Computed values

According to r2SCAN, SrAg₂P₂ (I4/mmm, no. 139) has a computed bandgap of 0.00 eV.
According to HSE06, Sr3SiO5 (I4/mcm) has a computed bandgap of 5.56 eV.
At the r²SCAN+rVV10 level, Fr₂AgSbCl₆ (Fm3̄m, no. 225) shows a computed bandgap of 1.59 eV.
At the r2SCAN level, Y₂Pt (Cmc2₁, no. 36) shows a computed bandgap of 0.00 eV.
At the HSE06 level, Sr3RhTi2O9 (P-3m1) shows a computed bandgap of 0.47 eV.
At the r2SCAN level, La₂MgZn₆ (P3̄m1, no. 164) shows a computed bandgap of 0.00 eV.
According to HSE06, KCuMnS₃ (P2₁/m, no. 11) has a computed bandgap of 0.00 eV.
At the HSE06 level, Li₃Tl₃PdO₈ (R3̄m, no. 166) shows a computed bandgap of 2.28 eV.
At the HSE06 level, C₁₃H₁₄Cl₂N₂Zn (P2₁/m, no. 11) shows a computed bandgap of 4.81 eV.
At the HSE06 level, Ba3In2Sn2 (C2/m) shows a computed bandgap of 0.00 eV.
At the HSE06 level, CoMnAlO4 (P4122) shows a computed bandgap of 1.89 eV.
According to HSE06, WTe₂ (P6̄m2, no. 187) has a computed bandgap of 1.45 eV. When WTe2 (1T') is measured, the band gap is 0.06 eV (monolayer, film, epitaxial, approximate, spin-orbit gap, STS and ARPES).
According to HSE06, AlPSe (C2/m, no. 12) has a computed bandgap of 1.37 eV.
At the r2SCAN level, NaLi₂Bi (Fm3̄m, no. 225) shows a computed bandgap of 0.86 eV.
At the HSE06 level, RbBa₄P₃O (I4/mcm, no. 140) shows a computed bandgap of 1.82 eV.
At the r2SCAN level, La₈Ru₂Ir₃ (C2/m, no. 12) shows a computed bandgap of 0.00 eV.